Formula; Symmetry; System; Functional; Remark; Result
TiVO4; Cmmm; neutral Ti vacancy (Vac_Ti), 24-atom cell; DFT-PBE; doubtful: the average over energy may be far from the value at the Fermi level itself, and can even change the other way; N(E) within ~0.4 eV of EF 0.043 states/eV per atom
TiSn2S3Se3; P3m1; -; r2SCAN+D3(BJ); -; N(E) within ~0.4 eV of EF 0.102 states/eV per atom
simple cubic Ge; Pm-3m; -; GFN1-xTB (tight binding); -; N(E) within ~0.4 eV of EF 0.484 states/eV per atom
AgW3; Fm-3m; -; DFT-PBEsol; -; "N(E) within ~0.4 eV of EF 0.992 states/eV per atom; frequency of the highest optical mode at Γ in the computed cell 167.5 cm⁻¹"